First-principles data

Task: estimate the r2SCAN-D4//PBE0-D3(BJ) result for the gas-phase reaction PCl2(OEt) → PCl2 + OEt (remark: not checked against measurements).
Answer: BDE_298 337.1 kJ mol⁻¹

Q: What does optB88-vdW//rev-vdW-DF2 give for CH3C on Hf/N-terminated HfN(100) (remark: the same calculation in rev-vdW-DF2 missed its lab check; the program warned about an electronic state)?
A: The ΔE_form (ref. CH4(g) and H2(g)) is 2.72 eV.

Task: estimate the rev-vdW-DF2 result for CCHCHCC(ads) on the mixed Sc–Si termination of ScSi(010) (unit cell edges c < a < b).
Answer: net QTAIM charge on the adsorbate -3.59 e, adsorbate-induced work function change, one adsorbate per 1.16 nm² 0.51 eV and highest harmonic vibrational frequency of the adsorbate 2938 cm^-1

Task: estimate the one-shot HSE06 on r2SCAN+rVV10 orbitals and geometries result for a free-standing (111) film of 3 cation layers cut from polar orthorhombic (Pca21) HfO2 (polar axis c, with 4 × (O replaced by 2 F) on each face per 45 Å² cell, faces named by its polarization as cut) (remark: not checked against measurements).
Answer: bulk energy of the parent phase with respect to monoclinic P21/c bulk 71.9 meV per cation

Q: What does B3LYP-D4/C-PCM with no outer waters give for aqueous-phase [PtCl2(OH)2(H2O)2] (singlet state, octahedral geometry)?
A: The largest harmonic wavenumber is 3750 cm^-1.

Q: What does r²SCAN give for interstitial Mn in amorphous SiO2 (charge state q = +1, lowest-energy site per supercell, averaged over supercells) (remark: this method missed its lab check; a learned potential made the glass)?
A: The nearest-neighbour distance from Mn is 2.24 Å.

Q: What does rev-vdW-DF2//r2SCAN+rVV10 give for the reaction HfCp(NMe2)3 → Hf(C5H5)(NMe2)2* + NMe2* (HfCp(NMe2)3 = (cyclopentadienyl)tris(dimethylamido)hafnium) at a full inhibitor layer of 1,2,4-triazole (bound by triazole → C2H3N3*; 3.8 per nm²), less one molecule per cell, on clean Ru(0001) (A = 1.57 nm² per cell) (remark: not checked against measurements; an unconfirmed saddle)?
A: The ETS relative to the separated reactants is 0.10 eV, the Ea from the adsorbed state is 1.14 eV and the increase in TS energy caused by the inhibitor, relative to the uninhibited surface, each at its best site is 1.87 eV.

Task: estimate the r2SCAN+rVV10 result for pseudomorphic Rh/Au(100) (θ = 2 ML).
Answer: workfunction 4.49 eV, shortest distance between the first layer and substrate Au atoms 2.85 Å, q_Bader per atom (first layer) 0.12 e, absolute Hirshfeld spin moment per atom of the top layer 1.51 Bohr magnetons and surface d-band center vs. EF, top layer -1.82 eV